Calculated properties

the reactant complex of the gas-phase reaction HN(CH3)2 + Si(O)(OSiH3)3 → CH3NHCH2 + Si(OH)(OSiH3)3, doublet; second reactant: a molecular model of a non-bridging oxygen, which is an Si-O radical; surface modeled: silica by ωB97X-D3(BJ) => molar entropy at 298 K and 1 bar referenced to the isolated reactants -186.0 J/(mol K), length of the extra nitrogen-oxygen bond connecting the two reaction partners 2.13 Å, Mayer bond index of the additional N–O bond joining the two reactants 0.36, Σq_Hirshfeld (atoms of reactant 1) 0.41 e, excess of spin-up over spin-down electrons on the first reactant's atoms 0.52
the product complex of the gas-phase ligand exchange BCl3 + AlH3 → BHCl2 + AlH2Cl, singlet by ωB97X-D3(BJ) => molar entropy at 298 K and 1 bar referenced to the isolated reactants -128.9 J/(mol K), length of the extra boron-aluminum bond connecting the two reaction partners 2.43 Å, Mayer bond index of the additional B–Al bond joining the two reactants 0.20, length of the extra boron-hydrogen bond connecting the two reaction partners 1.27 Å, Mayer bond index of the additional B–H bond joining the two reactants 0.59, length of the extra chlorine-aluminum bond connecting the two reaction partners 2.20 Å
gas-phase complex formed between MoO2I2 and NH3 prior to the addition step that gives MoO(NH2)(OH)I2, singlet by ωB97X-D3(BJ) => molar entropy at 298 K and 1 bar referenced to the isolated reactants -141.0 J/(mol K), Σq_Hirshfeld (atoms of reactant 1) -0.20 e
an intermediate of the gas-phase ligand exchange Ir(acac)(CO)2 + SiH3N(CH3)2 → Ir(N(CH3)2)(CO)2 + SiH3OC(CH3)(CHC(CH3)(O)), singlet, with both the old and the new bonds; acac: acetylacetonate by ωB97X-D3(BJ) => molar entropy at 298 K and 1 bar referenced to the isolated reactants -208.3 J/(mol K), Σq_Hirshfeld (atoms of reactant 1) 0.13 e
product complex of the gas-phase protolysis Ir(acac)(cod) + CH3OH → Ir(CH3O)(cod) + Hacac, singlet; Hacac: acetylacetone (enol), acac: acetylacetonate, cod: 1,5-cyclooctadiene by ωB97X-D3(BJ) => molar entropy at 298 K and 1 bar referenced to the isolated reactants -159.2 J/(mol K), Σq_Hirshfeld (atoms of reactant 1) 0.17 e
intermediate formed when CH4 oxidatively adds to W(CO)5 in the gas phase to afford WH(CH3)(CO)5, singlet, with both the old and the new bonds, off the path by ωB97X-D3(BJ) => molar entropy at 298 K and 1 bar referenced to the isolated reactants -111.4 J/(mol K), Σq_Hirshfeld (atoms of reactant 1) -0.11 e
the product complex of the gas-phase silylation TaCl5 + Si2Cl6 → Ta(SiCl3)Cl4 + SiCl4, singlet by ωB97X-D3(BJ) => molar entropy at 298 K and 1 bar referenced to the isolated reactants -157.0 J/(mol K), length of the extra tantalum-chlorine bond connecting the two reaction partners 2.83 Å, Mayer bond index of the additional Ta–Cl bond joining the two reactants 0.32, Σq_Hirshfeld (atoms of reactant 1) -0.05 e
the product complex of the gas-phase ligand exchange GaF3 + SiH2Cl2 → GaHF2 + SiHCl2F, singlet by ωB97X-D3(BJ) => molar entropy at 298 K and 1 bar referenced to the isolated reactants -142.8 J/(mol K), Σq_Hirshfeld (atoms of reactant 1) -0.17 e
the reactant complex of the gas-phase oxidative addition RhCp + SiH2Cl2 → Rh(SiH2Cl)CpCl, triplet by ωB97X-D3(BJ) => molar entropy at 298 K and 1 bar referenced to the isolated reactants -149.1 J/(mol K), length of the extra rhodium-hydrogen bond connecting the two reaction partners 1.62 Å, Mayer bond index of the additional Rh–H bond joining the two reactants 0.61, Σq_Hirshfeld (atoms of reactant 1) 0.22 e, excess of spin-up over spin-down electrons on the first reactant's atoms 1.85
product complex of the gas-phase ligand exchange Cu(P(CH3)3)(acac) + AlH3 → CuH(P(CH3)3) + AlH2(acac), singlet; acac: acetylacetonate by ωB97X-D3(BJ) => molar entropy at 298 K and 1 bar referenced to the isolated reactants -157.1 J/(mol K), length of the extra copper-aluminum bond connecting the two reaction partners 2.40 Å, Mayer bond index of the additional Cu–Al bond joining the two reactants 0.41, length of the extra copper-hydrogen bond connecting the two reaction partners 1.66 Å, Mayer bond index of the additional Cu–H bond joining the two reactants 0.39, Σq_Hirshfeld (atoms of reactant 1) 0.30 e
product complex for the gas-phase ligand-exchange reaction Ga(CH3)3 + BCl3 → Ga(CH3)2Cl + BCl2CH3, singlet by ωB97X-D3(BJ) => molar entropy at 298 K and 1 bar referenced to the isolated reactants -173.0 J/(mol K), length of the extra gallium-chlorine bond connecting the two reaction partners 2.39 Å, Mayer bond index of the additional Ga–Cl bond joining the two reactants 0.48, Σq_Hirshfeld (atoms of reactant 1) 0.12 e
the product complex of the gas-phase oxygen transfer WO2Cl2 + CO → WOCl2 + CO2, singlet by ωB97X-D3(BJ) => molar entropy at 298 K and 1 bar referenced to the isolated reactants -146.3 J/(mol K), length of the extra tungsten-carbon bond connecting the two reaction partners 2.07 Å, Mayer bond index of the additional W–C bond joining the two reactants 0.90, Σq_Hirshfeld (atoms of reactant 1) 0.10 e
product complex of the gas-phase ligand exchange Cu(acac)2 + AlCl3 → Cu(acac)Cl + Al(acac)Cl2, doublet; acac: acetylacetonate by ωB97X-D3(BJ) => molar entropy at 298 K and 1 bar referenced to the isolated reactants -172.8 J/(mol K), length of the extra copper-chlorine bond connecting the two reaction partners 2.30 Å, Mayer bond index of the additional Cu–Cl bond joining the two reactants 0.55, length of the extra oxygen-aluminum bond connecting the two reaction partners 1.96 Å, Mayer bond index of the additional O–Al bond joining the two reactants 0.48, Σq_Hirshfeld (atoms of reactant 1) 0.43 e
product complex for the gas-phase ligand-exchange reaction Ta(CH3O)5 + AlH3 → TaH(CH3O)4 + AlH2(CH3O), singlet by ωB97X-D3(BJ) => molar entropy at 298 K and 1 bar referenced to the isolated reactants -179.5 J/(mol K), length of the extra oxygen-aluminum bond connecting the two reaction partners 1.83 Å, Mayer bond index of the additional O–Al bond joining the two reactants 0.67, Σq_Hirshfeld (atoms of reactant 1) 0.17 e
reactant complex of the gas-phase reaction Si(CH3)3(N(CH3)2) + Si(OH)2(OSiH3)2 → Si(CH3)3(OSi(OH)(OSiH3)2) + HN(CH3)2, singlet; second reactant: a molecular model of a geminal silanol; surface modeled: silica by ωB97X-D3(BJ) => molar entropy at 298 K and 1 bar referenced to the isolated reactants -199.2 J/(mol K), Σq_Hirshfeld (atoms of reactant 1) 0.16 e
gas-phase adduct of Co(CO)3 with H2O preceding oxidative addition to form CoH(OH)(CO)3, doublet by ωB97X-D3(BJ) => molar entropy at 298 K and 1 bar referenced to the isolated reactants -119.4 J/(mol K), Σq_Hirshfeld (atoms of reactant 1) -0.21 e, excess of spin-up over spin-down electrons on the first reactant's atoms 0.98
an intermediate of the gas-phase ligand exchange InCp + AlCl3 → InCl + AlCpCl2, singlet, with both the old and the new bonds by ωB97X-D3(BJ) => molar entropy at 298 K and 1 bar referenced to the isolated reactants -152.8 J/(mol K), length of the extra indium-chlorine bond connecting the two reaction partners 2.90 Å, Mayer bond index of the additional In–Cl bond joining the two reactants 0.27, Σq_Hirshfeld (atoms of reactant 1) 0.22 e
reactant complex of the gas-phase oxidative addition Ru(CH3)Cp(CO) + HI → RuH(CH3)CpI(CO), singlet by ωB97X-D3(BJ) => molar entropy at 298 K and 1 bar referenced to the isolated reactants -149.3 J/(mol K), Σq_Hirshfeld (atoms of reactant 1) -0.18 e
pre-reaction complex for the gas-phase abstraction reaction WOCl4 + SiCl3 → WOCl3 + SiCl4, doublet by ωB97X-D3(BJ) => molar entropy at 298 K and 1 bar referenced to the isolated reactants -156.4 J/(mol K), length of the extra tungsten-silicon bond connecting the two reaction partners 3.25 Å, Mayer bond index of the additional W–Si bond joining the two reactants 0.24, Σq_Hirshfeld (atoms of reactant 1) -0.04 e, excess of spin-up over spin-down electrons on the first reactant's atoms 0.25
intermediate species in the vapor-phase ligand exchange of NiCl2 with Al(CH3)3 producing Ni(CH3)Cl and Al(CH3)2Cl, triplet, with both the old and the new bonds by ωB97X-D3(BJ) (ωB97X-V for some structures) => molar entropy at 298 K and 1 bar referenced to the isolated reactants -160.6 J/(mol K)
prereaction complex for CH3CH2OH(g) + SiCl(OSiH3)3(g) → HCl(g) + Si(OSiH3)3(OCH2CH3)(g), singlet; second reactant: a molecular model of a chloride; surface modeled: silica by ωB97X-D3(BJ) => molar entropy at 298 K and 1 bar referenced to the isolated reactants -185.9 J/(mol K), Σq_Hirshfeld (atoms of reactant 1) 0.13 e
entrance-channel complex of the gas-phase SiCl(CH3)3 + AlH3 → SiH(CH3)3 + AlH2Cl exchange reaction, singlet by ωB97X-D3(BJ) => molar entropy at 298 K and 1 bar referenced to the isolated reactants -125.1 J/(mol K), Σq_Hirshfeld (atoms of reactant 1) 0.27 e
reactant complex of the gas-phase reaction Hf(CH3O)3Cp + cyclo[OSiH2OSiH2OSiH2] → Hf(OSiH2OSiH2OSiH2(cyclo[CHCHCHCHCH]))(CH3O)3, singlet; second reactant: a molecular model of a siloxane ring of three Si; surface modeled: silica by ωB97X-D3(BJ) => molar entropy at 298 K and 1 bar referenced to the isolated reactants -204.5 J/(mol K), O–Si bond length for the shorter additional bond between the two reactants 2.09 Å, Mayer bond order of the shorter additional O-Si bond between the two reactants 0.34, r(O-Si) for the longer additional inter-reactant bond 2.13 Å, O-Si Mayer bond index for the longer of the additional bonds between the reactant fragments 0.31, Σq_Hirshfeld (atoms of reactant 1) 0.26 e
intermediate of the gas-phase silylation Ir(C2H4)2Cp + SiH4 → Ir(C2H4)2(SiH3) + CpH, singlet, whose only reacting bonds are the old Ir-C and the new Ir-Si by ωB97X-D3(BJ) => molar entropy at 298 K and 1 bar referenced to the isolated reactants -146.9 J/(mol K), length of the extra iridium-hydrogen bond connecting the two reaction partners 1.58 Å, Mayer bond index of the additional Ir–H bond joining the two reactants 0.78, Σq_Hirshfeld (atoms of reactant 1) 0.12 e